| Formula | Case | Theory | Remark | Result |
|---|---|---|---|---|
| amorphous Ga-Zn mixed oxide with a molar Ga-to-Zn ratio of 5:1 | O atom (neighbours Ga at 1.88 Å (which has 4 O), Ga at 1.90 Å (5 O), Ga at 1.91 Å (4 O); 2.16 Å from the defect) at an O vacancy (charge +2; the missing O was bonded to 2 Ga and 1 Zn; nearest metals Ga at 2.1 Å, Ga at 2.5 Å, Zn at 2.6 Å, Ga at 2.9 Å and Ga at 3.3 Å) | HSE06 on r2SCAN geometries | such values missed their lab check; a learned potential made the glass; includes a lasting rearrangement of the glass | quadrupole coupling C_Q of ¹⁷O 6.78 MHz; field-gradient asymmetry η 0.18 |
| amorphous In-Ga mixed oxide with a molar In-to-Ga ratio of 1:5 | O atom (bonded to 1 In and 2 Ga; 3.04 Å from the defect) at interstitial H (charge +1; as a hydroxyl; nearest metals Ga at 2.5 Å, Ga at 2.6 Å, In at 2.8 Å, Ga at 2.8 Å and In at 2.9 Å) | r²SCAN | such values missed their lab check; a learned potential made the glass | quadrupole coupling C_Q of ¹⁷O 4.42 MHz; field-gradient asymmetry η 0.74 |
| amorphous In-Zn mixed oxide with a molar In-to-Zn ratio of 2:1 | O atom (bonded to 4 In; 3.95 Å from the defect) at an O vacancy (charge 0; the missing O was bonded to 2 In and 1 Zn; nearest metals In at 1.5 Å, In at 1.9 Å, Zn at 2.1 Å, Zn at 3.6 Å and In at 3.6 Å) | HSE06 on r2SCAN geometries | such values missed their lab check; a learned potential made the glass; includes a lasting rearrangement of the glass | quadrupole coupling C_Q of ¹⁷O 2.65 MHz |
| a-In–Ga–Zn–O with cation ratio In:Ga:Zn = 1:4:1 | O atom (bonded to 2 Ga and 2 Zn; 2.56 Å from the defect) at interstitial H (charge -1; as a hydroxyl; nearest metals Ga at 2.3 Å, Ga at 2.4 Å, Ga at 2.6 Å, Ga at 2.7 Å and Ga at 2.8 Å) | HSE06 on r2SCAN geometries | such values missed their lab check; a learned potential made the glass; metals trap two of the electrons, and in HSE06 such forms are almost never as stable as charge +1; includes a lasting rearrangement of the glass | quadrupole coupling C_Q of ¹⁷O -5.22 MHz |
| amorphous In-Ga mixed oxide with a molar In-to-Ga ratio of 2:1 | O atom (bonded to 2 In and 1 Ga at 2.01 to 2.11 Å), pristine structure from quench run 3 | HSE06 on r2SCAN geometries | such values missed their lab check; a learned potential made the glass | quadrupole coupling C_Q of ¹⁷O 3.69 MHz |
| amorphous Ga-Zn oxide (Ga:Zn = 2:1) | O atom (bonded to 2 Ga and 1 Zn; 3.32 Å from the defect) at interstitial H (charge +1; as a hydroxyl; nearest metals Ga at 2.5 Å, Zn at 2.6 Å, Ga at 3.2 Å, Zn at 3.3 Å and Ga at 3.3 Å) | HSE06 on r2SCAN geometries | such values missed their lab check; a learned potential made the glass; includes a lasting rearrangement of the glass | quadrupole coupling C_Q of ¹⁷O 4.25 MHz |